DFT (r2SCAN) run on SrAgAlF6 in P-31c finished: second-order elastic constant C11 = 111 GPa, second-order elastic constant C12 = 78.2 GPa, second-order elastic constant C13 = 48.3 GPa, second-order elastic constant C33 = 57.2 GPa, second-order elastic constant C44 = 35.6 GPa, second-order elastic constant C15 = 7.3 GPa
DFT (r2SCAN) run on Ba8Pt3Au2 in C2/m finished: ΔE_f = -0.71 eV atom⁻¹
r²SCAN+rVV10 run on BiSbOSe₂ in P4/nmm finished: energy above hull (E_hull) = 56 meV atom⁻¹, crystal binding energy relative to isolated atoms = 3.41 eV atom⁻¹, crystal density = 7.33 g/cc, ΔH_f (incl. SOC) = -0.604 eV atom⁻¹
DFT (r2SCAN) run on Sr₃Ca₂Al₅Sn in P6̄m2 finished: real relative permittivity (n² − k²) at 633 nm = 2.0, imaginary permittivity ε″ at 633 nm = 24
DFT (r2SCAN) run on Ba3Mg7Ga4 in C2/m finished: real relative permittivity (n² − k²) at 633 nm = -5.6, imaginary permittivity ε″ at 633 nm = 16
DFT (r2SCAN) run on Ca₄MgF₁₀ in I4/m finished: shear modulus G = 26.8 GPa, E-modulus = 73.4 GPa, lateral contraction ratio ν = 0.37, crystal density = 3.26 g/cc, bulk modulus B = 93.9 GPa, A_U = 5.8
DFT (r2SCAN) run on ScTaNi₂Pt₄ in Pmm2 finished: unsigned on-site spin magnetic moment (Ni, w/ SOC) = 0.49 Bohr magnetons
DFT (r2SCAN) run on Ti₃Ir₄Al₈ in Fm3̄m finished: average net Bader charge per Ti atom = 1.37 e, average net Bader charge per Ir atom = -4.78 e, average net Bader charge per Al atom = 1.88 e